{"formula": "tetragonal Ag2AlTi", "sg": "No. 123", "xc": "DFT (r2SCAN)", "cell volume per atom [A^3/atom]": 16.6}
{"formula": "Sc3GaN4", "sg": "C2/m", "case": "(010) surface, 6.2 Å film", "xc": "PET-MAD-S 1.6 (machine-learned potential)", "surface formation energy [J m⁻²]": 2.46}
{"formula": "tetragonal MoRu3V2", "sg": "No. 123", "case": "(110) face, thickness t = 8.2 Å", "xc": "hybrid DFT (HSE06)", "WF [eV]": 4.68}
{"formula": "Ag3Cu", "sg": "P4/nmm", "case": "Cd substituting for Ag (site 3 of 3), 1 in 24", "xc": "hybrid DFT (HSE06)", "substitution energy E_sub [eV]": -0.26}
{"formula": "cubic Nb3Ti", "sg": "No. 225", "case": "Sc_Ti, 1 in every 8 substituted", "xc": "hybrid DFT (HSE06)", "density of states within about 0.4 eV of the Fermi energy [states/eV per atom]": 1.315}
{"formula": "cubic FeZn6", "sg": "No. 225", "case": "Co_Fe, 1 in every 4 substituted", "xc": "DFT-PBEsol", "lattice parameter a [Å]": 7.335, "average bond length at the dopant site (12 nearest neighbors) [Å]": 2.594, "volume change per atom [%]": 0.095}
{"formula": "orthorhombic AlRu6Zr5", "sg": "No. 71", "case": "neutral V_Zr (site 3 of 3), 24 atoms per supercell", "xc": "hybrid DFT (HSE06)", "density of states within about 0.4 eV of the Fermi energy [states/eV per atom]": 0.404}
{"formula": "hexagonal Al5Co2", "sg": "No. 194", "case": "Fe_Co (6-fold site), 1 in every 8 substituted", "xc": "hybrid DFT (HSE06)", "substitution energy E_sub [eV]": 1.73}
{"formula": "orthorhombic Co4NiRu", "sg": "No. 38", "xc": "hybrid DFT (HSE06)", "remark": "doubtful: it includes the strain energy of another functional's geometry", "formation energy per atom [eV per atom]": 0.09}
{"formula": "tetragonal Ag10AsPZn2", "sg": "No. 139", "xc": "PET-OMat-S (machine-learned potential)", "Voigt–Reuss–Hill shear modulus [GPa]": 18.81, "E_Hill [GPa]": 52.16, "frequency of the highest optical mode at Γ in the computed cell [cm-1]": 216.1, "mixing energy relative to Ag5ZnP and Ag5ZnAs in the P4/mmm structure [meV per atom]": 1.339, "ν_VRH": 0.386, "polycrystalline longitudinal elastic wave velocity v_l [km s⁻¹]": 3.462}
{"formula": "rhombohedral Co3PtRh", "sg": "No. 160", "case": "(11-20) face, thickness t = 6.5 Å", "xc": "DFT-PBEsol", "density of states within about 0.2 eV of the Fermi energy [states/eV per atom]": 1.272, "spin polarization near E_F [%]": -33.15, "largest local spin magnetic moment μ_spin [μB]": 1.962}
{"formula": "monoclinic Cd2S5Zn3", "sg": "No. 5", "case": "(100) face, thickness t = 4.4 Å", "xc": "DFT-PBEsol", "IP [eV]": 6.24}
{"formula": "tetragonal Ru2Si2Zr", "sg": "No. 139", "case": "neutral V_Ru, 25-atom supercell, referenced to the pure elements", "xc": "hybrid DFT (HSE06)", "remark": "doubtful: it includes the strain energy of another functional's geometry", "E_form [eV]": 2.75}
{"formula": "tetragonal AuLa2LiO2Te2", "sg": "No. 115", "case": "neutral La_Au, 32 atoms per supercell", "xc": "DFT (r2SCAN)", "calculated largest energy gap near the Fermi level [eV]": 0.581, "calculated electronic gap between occupied and empty levels [eV]": 0.526}
{"formula": "monoclinic Pb2SeSn2Te3", "sg": "No. 8", "xc": "SOGGA11", "remark": "doubtful: it includes the strain energy of another functional's geometry", "mixing energy relative to PbSnSe2 and PbSnTe2 in the P21/m structure [meV per atom]": 69.85}
{"formula": "monoclinic Ge7Si2Sn3", "sg": "No. 8", "case": "neutral V_Ge (site 5 of 7), 36-atom supercell, referenced to the pure elements", "xc": "hybrid DFT (HSE06)", "remark": "doubtful: it includes the strain energy of another functional's geometry", "E_form [eV]": 2.64}
{"formula": "A15 Nb3Sn", "sg": "No. 223", "case": "Au_Sn, 1 in every 8 substituted", "xc": "DFT-PBEsol", "density of states within about 0.4 eV of the Fermi energy [states/eV per atom]": 1.131}
{"formula": "monoclinic MoPt2W", "sg": "No. 12", "xc": "DFT-PBEsol", "formation energy per atom [eV per atom]": -0.32}
{"formula": "tetragonal Ag2SbSc", "sg": "No. 123", "case": "neutral Ag_Sc, 32-atom supercell, referenced to the pure elements", "xc": "DFT-PBEsol", "E_form [eV]": 2.58}
{"formula": "tetragonal Mg2ScZn", "sg": "No. 99", "case": "(110) face, thickness t = 13.3 Å", "xc": "hybrid DFT (HSE06)", "density of states within about 0.2 eV of the Fermi energy [states/eV per atom]": 0.485}
{"formula": "tetragonal Al3PtRu2", "sg": "No. 123", "case": "(101) face, thickness t = 5.7 Å", "xc": "DFT (r2SCAN)", "mean NN distance [Å]": 2.470, "distance between the top and bottom atomic planes of the slab [Å]": 4.544, "smallest interatomic separation [Å]": 2.440}
{"formula": "cubic NTi3Zn3", "sg": "No. 227", "xc": "DFT (LDA)", "density of states within about 0.4 eV of the Fermi energy [states/eV per atom]": 0.717}
{"formula": "orthorhombic C3MoTi3", "sg": "No. 63", "case": "(001) face, thickness t = 6.4 Å", "xc": "DFT-PBEsol", "density of states within about 0.2 eV of the Fermi energy [states/eV per atom]": 0.385}
{"formula": "cubic CrMo2W", "sg": "No. 216", "case": "Sb_Cr, 1 in every 8 substituted", "xc": "PBEsol+DMFT", "max. long-lived d moment (PM state) [μB]": 0.209, "instantaneous d-shell moment (maximum over sites) [μB]": 1.951}